Computed values

gaseous Sc(OH)3 (name: trihydroxoscandium) was studied in binary-encounter-Bethe (BEB) theory on G0W0 levels//ωB97X-D3(BJ) (remark: not checked against measurements), where its total electron-impact ionization cross section at 100 eV equals 10.2 Å², its total electron-impact ionization cross section at 200 eV equals 8.61 Å², its total electron-impact ionization cross section at 500 eV equals 5.33 Å² and its total electron-impact ionization cross section at 1000 eV equals 3.30 Å².
Within harmonic transition-state theory on RPBE//rev-vdW-DF2, the reaction HCHO* → HCO* + H* on Ru(0001) precovered with 3.1 Me-amd per nm² (1.59 nm² cell, Me-amd: N,N'-dimethylacetamidinate) (remark: any barrier to entering the layer is left out) is found to have a log10 of the reaction probability per collision from the gas (300 °C, if the layer doesn't block it) of -4.5.
Within PBEsol ΔSCF on r2SCAN+rVV10 geometries, a surface Pt atom (bonded to H and 9 Pt; level with the adsorbate-free surface's top heavy atom; one of 3 alike) beside adsorbed atomic H on Pt(111) (clean surface) (adsorbate coverage of 0.94 per nm²) is found to have a core-level Pt 4f7/2 binding energy (from the Fermi level, calibrated to one measured line) of 70.82 eV and a core-level Pt 4f7/2 binding-energy shift (relative to the substrate's own line) of -0.24 eV.
Within r2SCAN+rVV10, a shorted capacitor of polar (Pca21) Hf0.5Zr0.5O2 (001) between Ti(0001) electrodes (8 cation planes thick, ordered alloy, hcp Ti strained to fit the film, abrupt single-domain model, polarization counted from cubic fluorite, polarized from bottom to top, with one O moved from the film's outermost layer into the electrode at the bottom interface, one per 79 Å², neutral cell) (remark: not checked against measurements; the film became distorted at an interface) is found to have a distance from the emptied site to the nearest Zr (after relaxation) of 2.00 Å, a distance from the emptied site to the nearest O (after relaxation) of 2.41 Å, a distance from the emptied site to the nearest Hf (after relaxation) of 2.21 Å and a distance from the moved O to the nearest Ti (after relaxation) of 2.06 Å.
charge-compensated Pr-doped tetragonal Hf₀.₅Zr₀.₅O₂ (P42/nmc) with Pr on 18.8% of cation sites and vacancies on 4.69% of O sites (zero external stress, random alloy modelled by one Hf₁₃Zr₁₃Pr₆O₆₁ SQS) was studied in r2SCAN+rVV10 (remark: this method missed its lab check; the tetragonal cell is distorted, and is tetragonal only on average; the cell is held, and may deform if free; nearer to cubic than to tetragonal), where its mean static permittivity (at fixed strain) equals 31.6, its lowest principal static permittivity (at fixed strain) equals 26.9, its middle principal static permittivity (at fixed strain) equals 30.8 and its highest principal static permittivity (at fixed strain) equals 37.1.
Al_2 on hydroxylated m-HfO₂(1̄11) (2.3 terminal and 2.3 bridging OH groups per nm²) (most favorable adsorption geometry found, cluster unreacted with the surface) was studied in HSE06+D3(BJ)//r2SCAN+rVV10 (remark: the same calculation in r2SCAN+rVV10 missed its lab check; rests on an intact structure that is metastable against reacting with the surface), where its binding energy per atom against isolated adatoms (positive if bound) equals -0.02 eV, its energy to detach one atom as an isolated adatom equals -0.03 eV and its binding energy per atom against free atoms (positive if bound) equals 2.37 eV.
The reaction O-H* + ZrCl4 → O-ZrCl3* + HCl (first ligand exchange) on chlorinated α-Al₂O₃(0001) surface: 5.1 terminal Cl per nm², 5.1 bridging OH per nm² (lateral cell size 1.37 nm²) was studied in transition-state theory on rev-vdW-DF2//r2SCAN+rVV10 (remark: r2SCAN+rVV10 missed its lab check on barriers), where its log10 of the rate constant of crossing the barrier in s⁻¹ (from the adsorbed state, 300 °C) equals -3.7 and its log10 of the rate constant of crossing the barrier in s⁻¹ (from the adsorbed state, 400 °C) equals -1.3.
Within rev-vdW-DF2, an ordered monolayer of the carboxylic acid C7H5F9O2 (R-COOH → RCOO* + H*, R = 1H,1H,2H,2H-perfluorohexyl, H* on a surface anion) on clean rutile TiO₂ (110) surface (1-molecule cell, 2.61 molecules/nm²) (remark: this kind of calculation missed its lab check; sensitive to the slab's thickness; such changes were mostly too negative) is found to have a change in work function on coating (the step in the vacuum level, with no band bending) of -0.25 eV.